Calculations on N incorporated on the O sublattice (site 2 of 6) in ordered Ga1.5Al0.5O3 (Cm) (site fraction 1/18) with r²SCAN (remark: doubtful: it includes the strain energy of another functional's geometry) yield a substitution energy of 4.3 eV.